{"formula": "protonolysis reaction Nb(CH3)3Cl2(g) + N2H4(g) → Nb(NH2NH)(CH3)3Cl(g) + HCl(g)", "xc": "transition-state theory with Eckart tunneling on PW6B95-D3(BJ)//ωB97X-D3(BJ)", "remark": "the same calculation in ωB97M-V missed its lab check on rates; a lower saddle may exist; a far lower saddle may exist; another path may be far faster", "log10 rate constant (cm3 molecule-1 s-1, 100 °C, high-P limit)": -20.1, "log10 rate constant (cm3 molecule-1 s-1, 200 °C, high-P limit)": -19.0, "log10 rate constant (cm3 molecule-1 s-1, 300 °C, high-P limit)": -18.1, "log10 rate constant (cm3 molecule-1 s-1, 400 °C, high-P limit)": -17.5}
{"formula": "Ni(CH2CHCH2)2 adsorbate on the NiSi(111) slab with mixed Ni–Si termination and a pre-existing I adlayer of 5.2 atoms/nm²", "case": "lateral cell area: 1.16 nm²", "xc": "optB88-vdW//rev-vdW-DF2", "remark": "the same calculation in rev-vdW-DF2 missed its lab check on clean surfaces; the layer rearranges into a higher form than its reference, and a lower one may exist", "energy of adsorption (negative = exothermic) [eV]": -0.85, "adsorption energy relative to that on the clean surface (positive = destabilized) [eV]": 2.40}
{"formula": "ZrB2", "sg": "P6/mmm", "case": "C trapped at a vacancy of B, C next to 3 B", "xc": "PBEsol on rescaled r2SCAN geometries", "remark": "not checked against measurements", "interstitial C–vacancy binding energy without zero-point correction (positive = attractive) [eV]": 6.28, "E_b(C–vacancy) for interstitial C (positive = bound, incl. r²SCAN ZPE) [eV]": 6.33}
{"formula": "SiHCl3 on Si-terminated CoSi2(111) with 5.4 Co atoms per nm² preadsorbed", "case": "lateral cell area: 1.12 nm²", "xc": "r2SCAN+rVV10//rev-vdW-DF2", "remark": "the same calculation in rev-vdW-DF2 missed its lab check on clean surfaces; may include the slab's own magnetism; it may split as it lands; it binds differently on the clean surface", "adsorption energy relative to that on the clean surface (positive = destabilized) [eV]": -0.55}
{"formula": "protonolysis reaction ScH2Br(g) + H2(g) → ScH3(g) + HBr(g)", "xc": "r2SCAN-D4//ωB97X-D3(BJ)", "remark": "the same calculation in ωB97M-V missed its lab check on transition metals' reaction enthalpies", "enthalpy change from reactants to products at 298 K [kJ mol⁻¹]": 229.8}
{"formula": "SiO2 on Si(001) (model 3)", "case": "Si atom (bonded to 3 O at 1.63 to 1.65 Å and 1 Si at 2.53 Å; 1.3 Å from the defect's centre; 4.6 Å into the amorphous SiO2 from the interface) at an O vacancy (charge 0; 5.6 Å into the amorphous SiO2 from the interface) in a stack", "xc": "HSE06 ΔSCF", "remark": "atoms' shifts narrowly missed their lab check; one small model of the interface; the frozen core made Si's shifts 12% too large in test molecules", "E_B(Si 2p, with defect) − E_B(Si 2p, same atom without defect) [eV]": -0.59}
{"formula": "pristine RuAl(110)", "case": "ordered monolayer of the carboxylic acid C11H5F17O2 (R-COOH → RCOO* + ½ H2, R = 1H,1H,2H,2H-perfluorodecyl), surface density 2.66 molecules per nm², 1 in each cell", "xc": "r2SCAN+rVV10 on rev-vdW-DF2 geometries", "remark": "not checked against measurements; r2SCAN+rVV10's magnetism here may be an artefact", "reaction energy per molecule relative to the uncoated surface and gas-phase molecules (negative = favorable) [eV]": -2.22, "work function of the bare surface [eV]": 4.81}
{"formula": "Si-site Ru at the symmetric tilt grain boundary with (103) boundary plane and [010] tilt axis in C11b MoSi2", "case": "Γ = 1/0.99 atoms/nm²", "xc": "RPBE", "remark": "not checked against measurements; the solute relaxes over 1 Å off that site", "impurity segregation energy at the most favourable site with respect to a substitutional lattice site in bulk MoSi2 (negative = exothermic) [eV]": -2.06}
{"formula": "reaction Sc(MeCp)3(g) + SiH4(g) → ScSi(s) + 3 cyclo[C(CH2)CHCHCHCH](g) + 7/2 H2(g)", "xc": "ωB97M(2) with measured sublimation enthalpies and rev-vdW-DF2's formation energy of the solid", "remark": "the same calculation in ωB97M-V missed its lab check", "ΔH(298 K) of reaction [eV]": 5.44}
{"formula": "hexagonal boron nitride", "case": "C on the N site adjacent to O on the N site, at the measured lattice, charge +1, spin 1/2, about Cs symmetry, nucleus: B with 1 N at 1.40 Å, 1 C at 1.49 Å and 1 O at 1.49 Å, 1.49 Å from the atom with the most spin", "xc": "r2SCAN on HSE06 geometries", "¹¹B nuclear quadrupole coupling eQV_zz/h [MHz]": -4.02, "spin-up minus spin-down electron count in the atom's Voronoi cell [electrons]": 0.051}
{"formula": "Ge(111), with one H on each top Ge atom", "case": "etch step (*Ge)SiH2Cl + HF(g) + H2O(g) → *GeH + H2O(g) + SiH2ClF(g) (HF breaking the last Si-Ge back bond, with H2O as the proton's relay), 1.25 nm² cell", "xc": "HSE06-D3(BJ)//r2SCAN+rVV10 with a CCSD(T) cluster correction", "remark": "not checked against measurements", "E_coads (both molecules before reaction, negative when bound) [eV]": -0.67, "reaction energy ΔE_r (free reactants → free products) [eV]": -0.88, "energy of the adsorbed products relative to the separated reactants [eV]": -1.35, "ΔE for desorbing both volatile reaction products [eV]": 0.47}
{"formula": "reaction Ru(acac)2(CO)2* + O* → Ru(CH3C(O)CHC(CH2)O)(acac)(CO)2* + OH* on Ru(0001) precovered with 7.5 O per nm²", "case": "1.59 nm² cell, acac: acetylacetonate", "xc": "harmonic transition-state theory on RPBE//rev-vdW-DF2", "remark": "may be too fast, as any rise to the separated fragments isn't counted", "log10 of the forward reaction rate per site in s⁻¹ at unit coverages and 200 °C": 0.7, "log10 of the forward reaction rate per site in s⁻¹ at unit coverages and 300 °C": 2.8, "log10 of the forward reaction rate per site in s⁻¹ at unit coverages and 400 °C": 4.3}
{"formula": "single adatom of Bi at a step of type A (square microfacet) on Re(0001)", "xc": "transition-state theory on PBEsol with r2SCAN+rVV10's prefactor", "remark": "the same calculation in r2SCAN+rVV10 missed its lab check on barriers", "single-path hop rate of a step-attached adatom along the step foot at 25 °C [s⁻¹]": 1.8, "single-path hop rate of a step-attached adatom along the step foot at 100 °C [s⁻¹]": 500, "single-path hop rate of a step-attached adatom along the step foot at 250 °C [s⁻¹]": 300000, "single-path hop rate of a step-attached adatom along the step foot at 400 °C [s⁻¹]": 1e+07}
{"formula": "α-cristobalite SiO2(101) with 4.9 OCH3 per nm²", "case": "etch step (*O)3Si(OCH3) + HF(g) → (*O)2SiF(OCH3) + *OH (HF breaking the Si-O back bond), 1.63 nm² cell", "xc": "r2SCAN+rVV10", "remark": "the product has a lower form", "equilibrium length of the product's new Si-F bond [Å]": 1.60, "equilibrium length of the product's new O-H bond [Å]": 0.96}
{"formula": "short-circuited metal-insulator-metal stack (metal: Pt(111), insulator: wurtzite AlN(0001))", "case": "8 cation planes thick, fcc Pt strained to fit the film, abrupt single-domain model, with 1/3 N added for each outermost cation at its top interface, polarized away from the top interface, at the interface that the polarization points toward", "xc": "r2SCAN+rVV10", "remark": "not checked against measurements; an electrode reconstructed", "distance between the film's outermost cation plane and the first electrode plane [Å]": 2.34, "rumpling of the electrode's first atomic plane [Å]": 0.13, "σ_Bader (electrode half next to the interface) [e/nm²]": -7.04, "avg. Bader charge, outermost film N [e]": -2.35, "z(outermost N) − z(outermost cations) in the film (z pointing outward) [Å]": -0.64}
{"formula": "O-vacancy defect near the Hf0.5Zr0.5O2(100) (orthorhombic)/SiO2 (amorphous) interface", "case": "0.3 Å from interface 2, on the orthorhombic Hf0.5Zr0.5O2 side", "xc": "r2SCAN meta-GGA", "remark": "one site in one model; shallow levels aren't counted; the defect moves or rebonds away from this site; a charge that is stable in HSE06 wasn't tried in r2SCAN", "stable charge q for E_F at the VBM of orthorhombic Hf0.5Zr0.5O2 [e]": 2, "stable charge state (E_F at CBM of orthorhombic Hf0.5Zr0.5O2) [e]": 0.00}
{"formula": "amorphous Ga-Zn-O with Ga:Zn = 1:5", "case": "Zn atom (bonded to 5 O; 3.53 Å from the defect) at an O vacancy (charge 0; the missing O was bonded to 4 Zn; nearest metals Zn at 1.5 Å, Zn at 1.8 Å, Zn at 1.9 Å, Zn at 2.5 Å and Zn at 3.3 Å)", "xc": "r2SCAN meta-GGA", "remark": "such values missed their lab check; a learned potential made the glass; the sign means little, as η is near 1", "QCC C_Q for Zn-67 [MHz]": 7.6, "EFG asymmetry parameter η": 0.92}
{"formula": "GaInAs2", "case": "recoil event initiated on the indium sublattice, single 10.9 eV PKA trajectory in CuAu-ordered zinc blende, 144-atom cell, T = 0 K, struck atom bonded to 4 As, kick [-0.48 -0.73 1] at 14° from the nearest bond, line passing 0.6 Å from the As atom 2.5 Å ahead", "xc": "RPBE on r2SCAN geometries", "remark": "not checked against measurements", "maximum potential energy along the trajectory relative to the perfect crystal [eV]": 7.96}
{"formula": "Si(100)-(2×1), with one OH and one H on each dimer, and every OH on the same side of the row", "case": "recoil ejection of H from the surface, kick along the outward normal to the H atom, which has 1 H-Si bond to the surface and lies 0.64 Å below the highest atom, 1.18 nm² cell at 0 K", "xc": "HSE06 on r2SCAN geometries", "remark": "the same calculation in r2SCAN missed its lab check on differences between elements' cohesive energies", "energy required to fully detach neutral H without re-optimisation of any atomic positions [eV]": 3.48}
{"formula": "single Ta atom on pristine α-Al2O3(0001)", "xc": "GGA-PBEsol", "remark": "the same calculation in r2SCAN+rVV10 missed its lab check on barriers; assumes that the spin changes freely along the path", "hopping diffusion barrier E_hop along the lowest-barrier direction [eV]": 1.421}
{"formula": "Ni2Si", "sg": "Pnma", "case": "Os migration by the vacancy mechanism, on Ni's site, paired with a vacancy of Ni, axes b < a < c", "xc": "optB86b-vdW on r2SCAN geometries", "remark": "not checked against measurements", "impurity–vacancy binding energy (positive if attractive) [eV]": 0.16}
{"formula": "o-hafnium(IV) oxide", "sg": "#29", "case": "Sc on the Hf site adjacent to Ti on the Hf site, charge 0, spin 1/2, about C1 symmetry, nucleus: Sc with 7 O at 2.05 to 2.38 Å, part of the defect, 2.38 Å from the atom with the most spin", "xc": "PBEsol on HSE06 geometries", "remark": "transition-metal guests' couplings missed their lab check; a lower, rearranged state exists; the electron may be partly the host's own", "isotropic component of the ⁴⁵Sc hyperfine interaction [MHz]": -5.00, "⁴⁵Sc dipolar hyperfine coupling constant T (A_∥ = a_iso + 2T) [MHz]": 0.83}
{"formula": "hydroxyl-covered hexagonal La2O3(0001) bearing 10.0 OH groups per square nanometer", "case": "surface O atom (bonded to H and 2 La, and to Zr of the adsorbate; 0.2 Å above the adsorbate-free surface's top heavy atom) beside the adsorbed product of the step O-Zr(NEtMe)3* + H2O → O-Zr(NEtMe)2(OH)* + HNEtMe (earlier: Zr(NEtMe)4 binds at O-H and loses NEtMe as HNEtMe), surface concentration Γ = 0.83 nm⁻²", "xc": "r2SCAN+rVV10", "remark": "one of several forms of this termination; the surface is metastable, as it has a lower form; the product may have lower forms", "d_O-H [Å]": 0.96, "shortest O-La bond distance [Å]": 2.62, "maximum O–La bond length [Å]": 2.70, "d(O–Zr_ads) [Å]": 2.19}
{"formula": "bixbyite diindium trioxide", "sg": "#206", "case": "Mo on the In site adjacent to N on the O site, lowest-energy structure taken separately for each charge", "xc": "DD-r2SCAN", "remark": "the supercell may bias an open shell's anisotropy; not checked against measurements", "lowest of the three principal elastic dipole components, charge +1, Fermi level pinned to the VBM (positive = lattice dilation) [eV]": -5.2, "elastic dipole P_mid (intermediate eigenvalue, positive for outward expansion of the crystal), charge +1, E_F = VBM [eV]": -3.7, "largest principal value of the elastic dipole tensor in charge state +1 with the Fermi level at the VBM (positive for lattice expansion) [eV]": -2.6}
{"formula": "bixbyite Y2O3(111) fluorinated with 3.1 bridging F per nm²", "case": "recoil ejection of O from the surface, T = 0 K, cell area A = 1.94 nm², E_recoil = 10.79 eV, outward and ⊥ surface, O bound to 3 substrate Y atoms, height −0.55 Å relative to the topmost atom, single trajectory", "xc": "r2SCAN molecular dynamics", "restoring force on O at 4.78 fs [eV/Å]": 2.98, "restoring force on O at 9.93 fs [eV/Å]": 4.66, "restoring force on O at 14.83 fs [eV/Å]": 4.64, "restoring force on O at 21.88 fs [eV/Å]": 2.62, "restoring force on O at 30.25 fs [eV/Å]": 1.31, "restoring force on O at 38.07 fs [eV/Å]": 1.06}
{"formula": "amorphous In-Ga oxide (In:Ga = 1:1)", "case": "O atom (bonded to 2 In and 1 Ga at 1.79 to 2.17 Å), defect-free, quenched sample 6", "xc": "r2SCAN with semicore states", "remark": "such values missed their lab check; a learned potential made the glass", "C_Q(¹⁷O) [MHz]": 5.35}
{"formula": "SiO2/Si0.5Ge0.5(001) strained to Si", "case": "Si dangling bond (backed by two Si and one Ge, a model of the Pb1 centre) with added H near the interface, located in Si0.5Ge0.5, interface 1 at a distance of 1.0 Å", "xc": "HSE06 hybrid DFT", "remark": "one site in one model; a lower structure may be missing; this method missed its lab check", "binding energy of H relative to a free H atom (positive if bound), charge state 0 before and after binding [eV]": 3.32, "energy released on binding a free H atom when E_F lies at the top of the Si0.5Ge0.5 valence band [eV]": 3.32, "hydrogen binding energy referenced to the isolated atom (Fermi energy at the center of the Si0.5Ge0.5 bandgap, positive if favorable) [eV]": 3.32, "energy cost of removing the bound H as a free atom with E_F at the conduction band edge of Si0.5Ge0.5 [eV]": 3.09}
{"formula": "aqueous conversion of [TaO(HPO4)(OH)3(H2O)]²⁻ (distorted octahedral, singlet, ligand bound by 1 phosphoryl O, protonated at phosphoryl O) to [TaO(PO4)(OH)2(H2O)]²⁻ (octahedral, singlet, ligand bound by 2 phosphoryl O)", "case": "balanced by liquid water; ligand, in any protonation state: phosphate", "xc": "ωB97M-V/SMD//B3LYP-D4 with no outer waters", "remark": "not checked against measurements", "ΔG°(25 °C) [kJ mol⁻¹]": 3.5}
{"formula": "(11-20) face of 4H-SiC, initially bare, after uptake of 3.7 I per square nanometre", "case": "removal of one surface atom as SiI(g), A = 1.07 nm² per surface cell", "xc": "HSE06//r2SCAN+rVV10", "remark": "not checked against measurements; an upper bound", "removal energy of the most easily removed site found, with surface species providing any ligands [eV]": 8.23}
{"formula": "NH2 adsorbed on Al/Cu-terminated η2-CuAl(001) (axes b < c < a)", "xc": "rev-vdW-DF2", "d_min(N–Al), adsorbate N to surface Al [Å]": 2.04, "N-H bond length of the adsorbed species [Å]": 1.03}
{"formula": "the gas-phase protolysis WH(O)Cl3 + H2 → WH2(O)Cl2 + HCl", "xc": "ωB97X-D3(BJ)", "entropy change of the reaction at 298 K and 1 bar [J/(mol K)]": 28.2, "zero-point energy correction to the reaction enthalpy [kJ mol⁻¹]": 8.4}
{"formula": "InGaZnO4 (amorphous, low density, 5.53 g/cm³)", "case": "O atom (bonded to 1 In and 2 Ga; 3.09 Å from the defect) (the lower in shift of 2 such) at an O vacancy with one H 2.7 Å away (charge -1; as H on metal; the missing O was bonded to 1 Ga and 2 Zn; the metals nearest to the vacant site are Ga at 1.4 Å, Zn at 1.8 Å, Ga at 2.9 Å, Zn at 3.4 Å and Ga at 3.7 Å)", "xc": "r2SCAN meta-GGA", "remark": "not checked against measurements; a learned potential made the glass; metals trap two of the electrons, and in HSE06 such forms are almost never as stable as charge +1; without the cell's charged background, about 0.2 eV higher per unit of positive charge; with the core hole its sign may differ", "initial-state oxygen 1s core-electron binding energy minus its mean value in the film without defects [eV]": -0.54, "O 1s binding energy shift in the initial-state approximation, relative to the same atom without the defect [eV]": -0.40}